Simulation summary

Calculations on the O interstitial in zinc-blende Ge$_{0.5}$Si$_{0.5}$ (ordered structure, neutral charge state, defect concentration 1×10²⁰ cm⁻³) with PBEsol (partly with r2SCAN force constants) + T-matrix and Boltzmann transport (remark: the same calculation in r2SCAN missed its lab check; from a small supercell, whose images affect the defect strongly; the real, disordered material conducts heat much less well; rough, as an atom is too loosely held to be harmonic) yield a k$_{L}$ (T = 200 K) of 91.0 W m⁻¹ K⁻¹, a k$_{L}$ (T = 400 K) of 49.6 W m⁻¹ K⁻¹ and a k$_{L}$ (T = 600 K) of 34.6 W m⁻¹ K⁻¹. Calculations on a Ga atom (neighbours O at 1.93, 1.97 and 1.98 Å; nearest metal Ga at 2.84 Å; 1.6 Å from the defect) with the most spin in its sphere at an O vacancy (charge +1; the missing O was bonded to 3 Ga; nearest metals Ga at 1.6 Å, Ga at 2.8 Å, Ga at 2.9 Å, Ga at 3.2 Å and Ga at 3.3 Å) in amorphous Ga$_{2}$O$_{3}$ (a-Ga$_{2}$O$_{3}$) with LAK on r2SCAN geometries (remark: a learned potential made the glass; this form is never the stable one in HSE06) yield a s-projected atomic spin population (PAW sphere) of 0.267 electrons, a p-projected spin density integrated over the atomic PAW sphere of 0.106 electrons and a n$_{d}$↑ − n$_{d}$↓ in the atom's PAW sphere of -0.003 electrons. Calculations on substitutional In on the Si site in 3C-SiC (F-43m, no. 216) (q = -1, n$_{def}$ = 1 × 10²⁰ cm⁻³, no scattering by free carriers) with r2SCAN + T-matrix and Boltzmann transport (remark: this method missed its lab check on dopants that give free carriers; the defect's scattering is probably a little low; may not be converged in the phonon mesh) yield a lattice thermal conductivity suppression (1 − κ$_{L}$/κ$_{L}$,0) at room temperature of 58 % and an added lattice thermal resistivity Δ(1/κ$_{L}$) at room temperature of 2.8 m K/kW. Calculations on an O atom (bonded to 4 Zn; 2.82 Å from the defect) at an O vacancy (charge 0; the missing O was bonded to 1 In, 1 Ga and 2 Zn; nearest metals Ga at 1.6 Å, Zn at 1.7 Å, In at 2.4 Å, Zn at 2.6 Å and Zn at 3.3 Å) in a-InGaZnO (In:Ga:Zn = 1:1:4) with r²SCAN (remark: such values missed their lab check; a learned potential made the glass) yield a ¹⁷O quadrupolar coupling constant C_Q of -2.69 MHz and a η (EFG) of 0.52. With HSE06-D3//r2SCAN+rVV10, we obtain for SiH2(NEt2)2 adsorbed on α-cristobalite SiO2(101) with 2.4 OSiMe3 and 2.4 OH per nm² (molecularly adsorbed at 0.61 per nm²) (remark: not checked against measurements; one of several forms of this termination) a binding energy to the surface (negative if bound) of -0.68 eV. With r2SCAN+rVV10, we obtain for the band of the rock of CH3 bonded to C (mixed with the rock of CH2 bonded to C and N; the 3rd highest in wavenumber of 3 such; 2 modes per cell) at the reacting site after the step N-H* + Hf(NEtMe)4 → N-Hf(NEtMe)3* + HNEtMe on AlN(10-10) surface with each top-layer Al capped by one NH$_{2}$ and each top-layer N by one H (cell covering 0.9 square nanometres) (remark: noisy force constants; the product may have lower forms) a participation of the named motion in the band of 48 %. Calculations on TaN (Fm-3m, no. 225) (tensile axis ∥ [110], all other σ$_{ij}$ = 0) with r²SCAN (remark: not checked against measurements; in r2SCAN the structure is unstable, or nearly so, even before it's strained; earlier instabilities weren't tested) yield an engineering tensile strain at peak stress of 6.9 %. Calculations on Hf6NiSb2 (P-62m) (r2SCAN structure) with GGA-PBEsol yield a ballistic conductance per unit area across the (0001) plane of 0.758 ×10¹⁵ S/m², a ballistic conductance per unit area across the (10-10) plane of 0.166 ×10¹⁵ S/m², a ballistic conductance per unit area across the (11-20) plane of 0.165 ×10¹⁵ S/m² and a ballistic conductance per unit area across the (10-11) plane of 0.673 ×10¹⁵ S/m². With r2SCAN with semicore states, we obtain for an O atom (bonded to 2 Ga and 1 Zn at 1.85 to 1.95 Å) (the higher in coupling of 2 such) in Ga-Zn-O in the amorphous phase (Ga:Zn at. ratio 1:1) (pristine, quenched model 1) (remark: such values missed their lab check; a learned potential made the glass) a ¹⁷O quadrupolar coupling constant C_Q of 4.02 MHz. Calculations on the splitting of CH$_{3}$CH* into CH$_{3}$* and CH* on the RuAl(100) surface with aluminum as the outermost layer with r2SCAN+rVV10//rev-vdW-DF2 (remark: the same calculation in rev-vdW-DF2 missed its lab check) yield an activation barrier relative to the adsorbed reactant of 1.40 eV. With DFT-LDA, we obtain for a bilayer of α-In2Se3-type In2S3 (fourfold side down) sliding from AbBcA BcCaB to AbBcA CaAbC stacking (sites labeled bottom to top, uppercase for anions and lowercase for cations) (remark: not checked against measurements; rough, as the gap is nearly or fully closed; a layer's own planes slip at some shifts, so it may keep its form only by symmetry; the LDA lacks long-range dispersion) an interlayer binding energy (in AbBcA BcCaB stacking) of 10.15 meV/Å². Calculations on a free-standing (001) film of 6 cation layers cut from tetragonal (P42/nmc) ZrO2 (indexed on a 3.6 × 3.6 × 5.2 Å cell, with 2 × (O replaced by 2 F) on each face per 26 Å² cell) with HSE06 on r2SCAN+rVV10 geometries (remark: this method missed its lab check; it may have no barrier to the lower form; only metastable; the k-mesh can miss a band edge) yield a bulk-referenced IP of the surface with the higher vacuum energy of 9.54 eV and a bulk-referenced ionization potential on the side with the lower vacuum level of 9.50 eV. With r2SCAN-D4/SMD//B3LYP-D4, we obtain for the aqueous cleavage of the Si-N bond of Si(CH3)2(NH2)-NHSiH3 (a cluster model of SiCN) by HF (3 further explicit waters, etchant at 1 mol/L, associative path) (remark: this method missed its lab check; the change with temperature is unreliable; probably overstates the barrier, as another protonated group would leave first; ωB97M-V's Si-N barriers are far below those from measured etch rates) a log10 of the Eyring rate constant per bond (s⁻¹) at 80 °C and 1 M etchant of 6.0. Calculations on interstitial H near the interface of nitrided SiO2 on 4H-SiC(11-20) (5.3 Å into the 4H-SiC from interface 2, bonded to 1 C + 1 Si at charge +1, bonded to 4 Si at charge -1) with HSE (remark: one site in one model; this method missed its lab check) yield an isotropic 1H hyperfine splitting constant of the atom bearing the most spin density, in the 0 charge state of 1057.1 MHz. With PBEsol on r2SCAN geometries, we obtain for an Ga atom inserted into amorphous Ti$_{42}$C$_{17}$N$_{41}$ (optimized from starting points in the largest free-volume pockets, avg. over sites) (remark: the same calculation in r2SCAN missed its lab check; a learned potential made the glass; single hops understate the barrier to diffusion) an E$_{m}$ of the easiest single hop of 0.52 eV and a solution energy at the transition state of the lowest-barrier hop (bulk Ga reference) of 0.93 eV. With HSE06 on r2SCAN geometries, we obtain for an O atom (bonded to 1 In, 1 Ga and 1 Zn; 3.53 Å from the defect) at interstitial H (charge -1; as a hydroxyl; nearest metals Zn at 2.6 Å, Zn at 2.6 Å, In at 2.7 Å, Ga at 2.8 Å and Ga at 3.1 Å) in low-density a-InGaZnO$_{4}$ model with ρ = 4.75 g·cm⁻³ (remark: such values missed their lab check; a learned potential made the glass; metals trap two of the electrons, and in HSE06 such forms are almost never as stable as charge +1; the sign means little, as η is near 1) a ¹⁷O quadrupolar coupling constant C_Q of -4.89 MHz. With HSE06 ΔSCF on r2SCAN+rVV10 geometries, we obtain for a C atom (in C6H15O3Ti; bonded to H, O and 2 C; one of 2 alike) of the adsorbed product of the step O-Ti(OiPr)3* + H2O → O-Ti(OH)(OiPr)2* + iPrOH (earlier: Ti(OiPr)4 binds at O-H and loses OiPr as iPrOH) on hydroxylated anatase TiO2(001), with 4.7 terminal OH per nm² (coverage 0.78 per nm²) (remark: its lab check passed, but had no case like this; the real surface's full reconstruction is left out; the product may have lower forms) a BE(C 1s) relative to E$_{vac}$ of the surface prior to adsorption (single-line experimental calibration) of 291.66 eV. With ωB97M-V/SMD//B3LYP-D4 with no outer waters, we obtain for the aqueous conversion of [Ba(HO2)(H2O)8]⁺ (capped square antiprismatic, singlet, ligand bound by 1 O, protonated at O) to [Ba(HO2)(H2O)7]⁺ (square antiprismatic, singlet, ligand bound by 1 O, protonated at O) (balanced by liquid water; ligand, in any protonation state: peroxide) (remark: not checked against measurements) a standard free energy change ΔG° at 25 °C of -5.2 kJ/mol. Calculations on the Σ3 (110)/(114)[1-10] asymmetric tilt grain boundary in rock-salt TiC with r²SCAN (remark: not checked against measurements; may depend on the cell's size) yield a work of separation from the relaxed surface energies of the pristine crystal of 5.37 J/m2. With rev-vdW-DF2, we obtain for the cyclic adsorbate cyclo[CCCH$_{2}$CH$_{2}$CHCHCH$_{2}$CH$_{2}$] on a Ru(0001) slab (remark: this method missed its lab check) a formation energy ΔE$_{f}$ with respect to gaseous CH$_{4}$ and H$_{2}$ of 6.08 eV. Calculations on the W/o-Hf$_{0.5}$Zr$_{0.5}$O$_{2}$/W stack in short circuit ((001)-oriented Pca2_1 film, (110)-oriented metal) (8-cation-plane ordered alloy film, W (bcc) strained to match, abrupt contacts, up-polarized single-domain state, P vs. cubic fluorite, top contact with 1/6 added O per terminal cation) with PBEsol with a finer k-mesh on r2SCAN+rVV10 geometries (remark: not checked against measurements; includes any change in the interface's reconstruction) yield an uncorrected oxygen incorporation energy at the stoichiometric interface with respect to O$_{2}$ at 0 K of -4.21 eV per O added. With DFT-LDA, we obtain for ZrO$_{2}$ with the monoclinic P21/c structure and dual cation substitution by Y (6.25%) and Nb (6.25%) (Zr$_{28}$Y$_{2}$Nb$_{2}$O$_{64}$ SQS supercell, one configuration, matched to the polar phase's (001) plane at -2% biaxial strain, own lowest-energy orientation) (remark: not checked against measurements) an energy above the polar Pca2_1 film of -22.0 meV per formula unit. Calculations on the gas-phase dissociative electron attachment e⁻ + Ir(C5Me5)(CO)2 → Ir(CO)2 + C5Me5⁻ with ωB97M-V//ωB97X-D3(BJ) (remark: not checked against measurements) yield a thermochemical threshold E$_{th}$(0 K) of 2.80 eV. Calculations on a cluster of 5 Co atoms on the bare GaN(10-10) surface (most stable of the structures adsorbed flat) with r2SCAN+rVV10 (remark: its magnetic state differs between methods) yield a shortest Co-Co distance in the cluster of 2.12 Å, a d$_{min}$ to surface N of 1.90 Å, a total Bader charge of the cluster of 1.01 e, a net Hirshfeld spin moment of the cluster of 10.9 Bohr magnetons and an adhesion energy of the cluster to the support, without cluster relaxation energy (positive = attractive) of 9.05 eV. Calculations on the reaction La* + 3 F* + C2H6(g) → La vacancy + LaF2(C2H5)(g) + HF(g) at a top La atom (originally bonded to 9 F) on LaF3(0001) (1.33 nm² cell) with r2SCAN+rVV10 (remark: this method missed its lab check on which materials etch) yield a ΔE$_{overall}$ per atom removed of 9.09 eV. Calculations on rock-salt Al$_{0.67}$Sc$_{0.33}$N with 12.5% Ge substitution and 4.17% compensating cation vacancies (both per cation site) (zero external stress, random alloy modelled by one Al$_{24}$Sc$_{16}$Ge$_{6}$N$_{48}$ SQS) with DFT-LDA (remark: not checked against measurements) yield an a lattice parameter of 4.194 Å. Calculations on an isolated rhenium adatom at an A step on Re(0001) with transition-state theory on RPBE with r2SCAN+rVV10's prefactor (remark: the same calculation in r2SCAN+rVV10 missed its lab check on barriers) yield a per-path rate constant for interlayer hopping down the step at 25 °C of 1.6e-11 s⁻¹, a per-path rate constant for interlayer hopping down the step at 100 °C of 7.9e-07 s⁻¹, a per-path rate constant for interlayer hopping down the step at 250 °C of 0.18 s⁻¹ and a per-path rate constant for interlayer hopping down the step at 400 °C of 160 s⁻¹. With CCSD(T)//PBE0-D3(BJ), we obtain for the gas-phase reaction Al(dmap)I2 → Al(dmap)I + I (dmap: 1-dimethylamino-2-propoxide) (remark: not checked against measurements) a ΔH$_{rxn}$ at 298 K of 368.5 kJ/mol. Calculations on the gas-phase dissociation ZrCl3(NCO) → ZrCl3 + NCO with PBE0-D3(BJ)//ωB97X-D3(BJ) (remark: not checked against measurements) yield a bond dissociation energy D_0 of 4.99 eV. With rev-vdW-DF2, we obtain for the reaction of adsorbed NH$_{3}$ with adsorbed O to form adsorbed NH$_{2}$ and adsorbed OH on the Si-terminated (10-12) facet of TaSi$_{2}$ (remark: not checked against measurements; the surface itself rearranges) a reaction energy for separately adsorbed reactants and products of 0.03 eV. Calculations on an interstitial N$_{2}$ molecule in 5:1:6 amorphous In-Ga-Zn oxide (ratio In:Ga:Zn) (at a site beside a void where it rests at charge 0 as an N2 molecule, with N bonded to Zn at 2.42 Å, and N bonded to Zn at 2.31 Å, Fermi level at the conduction band minimum, against N2 gas) with HSE06 (relaxed in HSE06) (remark: a learned potential made the glass; not checked against measurements; without dispersion; one site in one model) yield an energy required to form the defect in charge state 0 of 1.62 eV. With r2SCAN+rVV10, we obtain for MgCp2 adsorbed on bare NiAl(110) (molecularly adsorbed at 1.08 per nm²) (remark: this method missed its lab check; partly dissociated, with a bond stretched by over 18%) a binding energy to the surface (negative if bound) of -0.93 eV.